Simulation summary

crystal; system; method; remark; shift of the onset of the O K-edge absorption (relative to the same atom without the defect) [eV]; shift of the centroid of the O K-edge absorption (relative to the same atom without the defect) [eV]
amorphous In-Ga-Zn oxide (In:Ga:Zn = 5:1:6); "O atom (neighbours Zn at 2.00 Å (which has 4 O), In at 2.10 Å (5 O), In at 2.11 Å (6 O), Zn at 2.13 Å (4 O); 2.59 Å from the defect) at an O vacancy (charge 0; the missing O was bonded to 2 In and 2 Zn; nearest metals In at 1.4 Å, Zn at 2.2 Å, Zn at 2.6 Å, Zn at 2.6 Å and In at 2.7 Å)"; LAK with a full core hole on r²SCAN geometries; "such values missed their lab check; a learned potential made the glass"; -0.34; -0.09
InGaZnO₄ (amorphous, low density, 4.75 g/cm³); "O atom (neighbours Ga at 1.84 Å (which has 4 O), Zn at 1.89 Å (3 O), In at 2.09 Å (4 O); 2.82 Å from the defect) at an O vacancy (charge +2; the missing O was bonded to 1 In, 1 Ga and 1 Zn; nearest metals In at 2.3 Å, Zn at 2.4 Å, Ga at 2.7 Å, Zn at 2.9 Å and Zn at 3.5 Å)"; LAK with a full core hole on r²SCAN geometries; "such values missed their lab check; a learned potential made the glass; includes a lasting rearrangement of the glass"; 0.19; -0.06
amorphous In-Ga-Zn oxide (In:Ga:Zn = 1:3:2); "O atom (neighbours Ga at 1.85 Å (which has 4 O), Ga at 1.99 Å (4 O), Zn at 1.99 Å (4 O), In at 2.37 Å (5 O); 2.45 Å from the defect) at an O vacancy (charge 0; the missing O was bonded to 2 In and 1 Ga; nearest metals In at 1.6 Å, Ga at 1.9 Å, In at 2.0 Å, Ga at 3.2 Å and Ga at 3.2 Å)"; LAK with a full core hole on r²SCAN geometries; "such values missed their lab check; a learned potential made the glass"; -0.74; -0.04
non-crystalline In–Ga–Zn oxide with [In]:[Ga]:[Zn] = 2:1:2; "O atom (neighbours Ga at 1.97 Å (which has 3 O), Zn at 2.01 Å (4 O), In at 2.15 Å (4 O), In at 2.32 Å (6 O); 2.5 Å from the defect) at an O vacancy (charge 0; the missing O was bonded to 1 In, 1 Ga and 1 Zn; nearest metals Ga at 1.5 Å, Zn at 1.6 Å, In at 2.2 Å, Zn at 3.3 Å and Zn at 3.4 Å)"; r²SCAN with a full core hole; "such values missed their lab check; a learned potential made the glass"; -1.26; -0.10
non-crystalline In–Ga–Zn oxide with [In]:[Ga]:[Zn] = 4:2:3; "O atom (neighbours Zn at 2.02 Å (which has 5 O), In at 2.09 Å (4 O), In at 2.32 Å (5 O), In at 2.33 Å (5 O); 2.53 Å from the defect) at an O vacancy (charge +2; the missing O was bonded to 1 In, 1 Ga and 1 Zn; nearest metals Zn at 2.1 Å, Ga at 2.4 Å, In at 2.5 Å, In at 3.0 Å and Zn at 3.0 Å)"; r²SCAN with a full core hole; "such values missed their lab check; a learned potential made the glass"; -0.89; -0.19
amorphous In-Ga-Zn oxide (In:Ga:Zn = 1:3:6); "O atom (neighbours Ga at 1.86 Å (which has 4 O), Zn at 1.96 Å (4 O), In at 2.15 Å (6 O); 2.49 Å from the defect) at an O vacancy (charge +2; the missing O was bonded to 1 Ga and 3 Zn; nearest metals Zn at 2.1 Å, Ga at 2.3 Å, Zn at 2.5 Å, Zn at 2.6 Å and Zn at 3.1 Å)"; r²SCAN with half a core hole; "such values missed their lab check; a learned potential made the glass; includes a lasting rearrangement of the glass"; -0.38; 0.38
amorphous In-Ga-Zn oxide (In:Ga:Zn = 4:1:1); "O atom (of a hydroxyl; neighbours In at 2.13 Å (which has 5 O), In at 2.25 Å (6 O), In at 2.53 Å (6 O); H at 0.978 Å; 0.98 Å from the defect) at interstitial H (charge +1; as a hydroxyl; nearest metals In at 2.4 Å, In at 2.6 Å, In at 2.7 Å, Zn at 2.7 Å and In at 3.1 Å)"; r²SCAN with a full core hole; "such values missed their lab check; a learned potential made the glass"; 2.31; 1.01
amorphous In-Zn oxide (In:Zn = 1:1); "O atom (of a hydroxyl; neighbours Zn at 2.13 Å (which has 4 O), In at 2.19 Å (6 O), In at 2.20 Å (6 O); H at 1.010 Å; 1.01 Å from the defect) at interstitial H (charge +1; as a hydroxyl; nearest metals Zn at 2.4 Å, Zn at 2.6 Å, In at 2.6 Å, In at 2.8 Å and In at 3.0 Å)"; r²SCAN with a full core hole; "such values missed their lab check; a learned potential made the glass"; 1.50; 1.28
amorphous In-Zn oxide (In:Zn = 1:3); "O atom (neighbours Zn at 1.94 Å (which has 4 O), Zn at 1.96 Å (3 O), Zn at 2.16 Å (5 O), In at 2.27 Å (6 O); 2.52 Å from the defect) at an O vacancy (charge +2; the missing O was bonded to 1 In and 3 Zn; nearest metals Zn at 2.1 Å, In at 2.2 Å, Zn at 2.3 Å, Zn at 2.4 Å and In at 3.4 Å)"; r²SCAN with a full core hole; "such values missed their lab check; a learned potential made the glass; includes a lasting rearrangement of the glass"; -0.01; -0.20
non-crystalline In–Ga–Zn oxide with [In]:[Ga]:[Zn] = 5:1:3; "O atom (of a hydroxyl; neighbours In at 2.16 Å (which has 6 O), In at 2.17 Å (6 O), In at 2.38 Å (5 O); H at 1.003 Å; 1.0 Å from the defect) at interstitial H (charge +1; as a hydroxyl; nearest metals Zn at 2.4 Å, In at 2.7 Å, In at 2.9 Å, In at 2.9 Å and In at 2.9 Å)"; r²SCAN with half a core hole; "such values missed their lab check; a learned potential made the glass; includes a lasting rearrangement of the glass"; 1.83; 1.57
non-crystalline In–Ga–Zn oxide with [In]:[Ga]:[Zn] = 1:1:4; "O atom (of a hydroxyl; neighbours Zn at 2.05 Å (which has 4 O), Zn at 2.05 Å (4 O), Zn at 2.15 Å (4 O); H at 0.987 Å; 0.99 Å from the defect) at interstitial H (charge +1; as a hydroxyl; nearest metals Zn at 2.5 Å, Zn at 2.5 Å, Zn at 2.6 Å, Zn at 2.7 Å and Ga at 3.2 Å)"; LAK with a full core hole on r²SCAN geometries; "such values missed their lab check; a learned potential made the glass"; 2.13; 0.72
amorphous indium gallium oxide with an atomic In:Ga ratio of 1:1; "O atom (neighbours Ga at 1.84 Å (which has 4 O), In at 2.08 Å (6 O), In at 2.10 Å (5 O); 2.47 Å from the defect) at an O vacancy (charge 0; the missing O was bonded to 3 In and 1 Ga; nearest metals Ga at 1.7 Å, In at 2.0 Å, In at 2.5 Å, In at 2.7 Å and In at 3.2 Å)"; r²SCAN with half a core hole; "such values missed their lab check; a learned potential made the glass; it may ionize in a larger cell"; -0.44; -0.27